First-principles data

ilmenite-type MnGeO3, at 15 GPa / r²SCAN / a 4.926 Å / lattice constant c 13.90 Å / ρ_calc 5.986 g/cm3 / nearest-neighbor distance averaged over all atoms 1.881 Å / shortest Mn–X distance (X in the first shell) 2.035 Å / longest Mn–neighbour distance in the first coordination sphere 2.243 Å [measured: MnGeO3 (ilmenite, R-3): a = 5.015 Å (high-pressure phase); MnGeO3 (orthopyroxene (enstatite type), Pbca) at ambient pressure: density = 4.777 g/cm³ (X-ray lattice constants)]